Formula	Space group	Case	Functional	Remark	Result
Rh3Cu	C2/m	neutral Rh vacancy (site 2 of 3), 32-atom cell	r²SCAN	-	density of states N(E) averaged over approximately EF ± 0.4 eV 1.401 states/eV per atom
tetragonal TiNbMnRu	P4mm	-	r²SCAN	-	density of states N(E) averaged over approximately EF ± 0.4 eV 0.322 states/eV per atom
rhombohedral Hf2Ta2C3	R3m	neutral Hf self-interstitial, 28 atoms/cell	AM05	doubtful: the average over energy may be far from the value at the Fermi level itself, and can even change the other way	density of states N(E) averaged over approximately EF ± 0.4 eV 0.439 states/eV per atom
rhombohedral Ti3Ni4	R-3	Y substitutional on Ti, 1 in every 12 substituted	GGA-PBEsol	-	density of states N(E) averaged over approximately EF ± 0.4 eV 0.843 states/eV per atom
monoclinic Ta2W3S5Se5	Cm	-	r2SCAN+D3(BJ)	-	density of states N(E) averaged over approximately EF ± 0.4 eV 0.223 states/eV per atom
trigonal TaSi2	P3212	Mg substitutional on Ta, 1 in every 9 substituted	OFR2	-	density of states N(E) averaged over approximately EF ± 0.4 eV 0.277 states/eV per atom
trigonal Co2AuCu3Sn6	P312	Ni substitutional on Co (next to 2 Cu and 6 Sn), 1 in every 6 substituted	LDA	-	density of states N(E) averaged over approximately EF ± 0.4 eV 0.504 states/eV per atom
orthorhombic ZnNiGaO4	Imma	Cd substitutional on Zn, 1 in every 4 substituted	r2SCAN+rVV10	-	density of states N(E) averaged over approximately EF ± 0.4 eV 0.175 states/eV per atom; spin polarization near the Fermi level 99.86 %; total spin moment per cell 4 μ_B; largest on-site spin moment 0.922 μ_B
monoclinic MoAl5	C2/c	Pb substitutional on Mo, 1 in every 6 substituted	rev-vdW-DF2	-	density of states N(E) averaged over approximately EF ± 0.4 eV 0.375 states/eV per atom
rhombohedral Y4CuZn2Ga	R-3m	Hg substitutional on Zn, 1 in every 8 substituted	optPBE-vdW	-	density of states N(E) averaged over approximately EF ± 0.4 eV 0.866 states/eV per atom
tetragonal Pd15AgSn4	P4/mmm	neutral missing Pd atom (site 4 of 6), 40 atoms/cell	r²SCAN	-	density of states N(E) averaged over approximately EF ± 0.4 eV 0.607 states/eV per atom
tetragonal Ti2ZnSb3	P-4m2	Au substitutional on Zn, 1 in every 4 substituted	MS-B86bl	-	density of states N(E) averaged over approximately EF ± 0.4 eV 0.650 states/eV per atom
orthorhombic Y7Au2Te2	Imm2	neutral missing Te atom (8-fold site), 33 atoms/cell	HSE06	-	density of states N(E) averaged over approximately EF ± 0.4 eV 0.715 states/eV per atom
tetragonal BaZnIn3	I4mm	Al substitutional on Zn, 1 in every 5 substituted	r²SCAN	-	density of states N(E) averaged over approximately EF ± 0.4 eV 0.323 states/eV per atom
Zr2MoSi6	C222	neutral Zr vacancy, 36-atom cell	LDA	-	density of states N(E) averaged over approximately EF ± 0.4 eV 0.350 states/eV per atom
hexagonal TiPdGe	P-62m	-	r²SCAN	doubtful: the average over energy may be far from the value at the Fermi level itself, and can even change the other way	density of states N(E) averaged over approximately EF ± 0.4 eV 0.579 states/eV per atom